Q: What does HSE06 give for the complex formed by H in an interstitial position and a Sn substitutional on Ga (Hᵢ–Sn(Ga)) in GaAs (charge +1, spin 1/2, about C3v symmetry, nucleus: As with 1 H at 1.56 Å, 3 Ga at 2.48 Å and 1 Sn at 2.95 Å, 2.95 Å from the atom with the most spin) (remark: this charge is never the stable one)?
A: The ⁷⁵As NQCC is 79.8 MHz, the asymmetry parameter η is 0.00, the ∫(ρ↑ − ρ↓) dV over the atom's Voronoi cell is 0.042 electrons, the s-orbital spin population in the atom's PAW sphere is 0.017 electrons, the site-projected net spin of p character (PAW sphere) is -0.024 electrons and the integrated d spin density inside the atomic PAW sphere is 0.019 electrons.